B on Si's site next to Mg on Si's site in 4H-SiC (space group P63mc) (4H polytype, charge -2, spin 1/2, on the quasi-cubic site of Si and the quasi-cubic site of Si, about C1 symmetry, nucleus: C with 1 B at 1.67 Å, 2 Si at 1.87 to 1.88 Å and 1 Mg at 2.20 Å, with the most spin) was studied in r2SCAN on HSE06 geometries (remark: in a test radical the isotropic part was over 25% off the all-electron value), where its carbon-13 contact hyperfine coupling equals 100 MHz and its ¹³C anisotropic hyperfine parameter b (A∥ = a + 2b) equals 55.1 MHz.
Al on C's site next to a vacancy of C in C (space group Fd-3m) (charge -2, spin 1/2, about C2h symmetry, nucleus: C with 3 C at 1.50 to 1.52 Å and 1 Al at 2.02 Å, with the most spin, mean of 4 alike) was studied in PBEsol on HSE06 geometries (remark: not a gapped ground state in this method), where its carbon-13 contact hyperfine coupling equals 55.8 MHz, its ¹³C anisotropic hyperfine parameter b (A∥ = a + 2b) equals 16.5 MHz and its ∫(ρ↑ − ρ↓) dV over the atom's Voronoi cell equals 0.147 electrons.